DFT results

According to HSE06, FrAgSnCl₄F₂ in C2, No. 5 has an electron effective mass of 0.66 electron masses.

According to r2SCAN, LaBS3 in P21/m has an electron effective mass of 0.94 electron masses.

At the vdW-DF level, Ca3HfTi2Ir3Ga3 in Imm2 (remark: doubtful) shows an electron effective mass of 1.02 electron masses.

At the TM level, Na₂MgZrSe₄ in P2/m, No. 10 shows an electron effective mass of 0.46 electron masses.

At the MGGAC level, CsYSnCl6 in P312 (remark: doubtful) shows an electron effective mass of 2.56 electron masses.

At the PBEsol level, Mg₃BN₃ in P6₃/m, No. 176 shows an electron effective mass of 0.31 electron masses.

According to HSE06, CuAgZnBr₄ in P222, No. 16 has an electron effective mass of 0.29 electron masses.

At the WC level, Ga₂Al₃P₃Sb₂ in Imm2, No. 44 (remark: doubtful) shows an electron effective mass of 0.13 electron masses.

At the TASK level, Cs₃BiTe₃ in R3m, No. 160 shows an electron effective mass of 0.60 electron masses.

At the PBEsol+D3(BJ) level, an isolated sheet of AlGeTe₃ in P3̄1m, No. 162 (layer number N = 1) (remark: doubtful) shows an electron effective mass of 0.10 electron masses.

According to r2SCAN+SOC, Na₃Ba₃PBi₂ in P6̄2m, No. 189 has an electron effective mass of 0.18 electron masses.

At the WC level, Ti₃Pt₃Ge₂Si in Imm2, No. 44 (remark: doubtful) shows an electron effective mass of 0.55 electron masses.

According to PBEsol, CaScInO₄ in Cmc2₁, No. 36 has an electron effective mass of 0.43 electron masses.

According to PBEsol, Lu₂S₂Te in Immm, No. 71 (remark: doubtful) has an electron effective mass of 0.56 electron masses.

According to HSE06, AgGaSe₂ in Pna2₁, No. 33 has an electron effective mass of 0.12 electron masses.

According to PBEsol, MgZn3SeTe3 in Cm has an electron effective mass of 0.12 electron masses.